Simulation summary

formula  space group  case  theory  lowest optical phonon at the zone centre (negative if imaginary) [cm⁻¹]
MgFeSn2H6  Amm2  -  MACE-MPA-0 (machine-learned potential)  -419.6
gamma-Ge3N4  Fd-3m  +0.75% biaxial strain in the (001) plane  GGA-PBEsol  142.8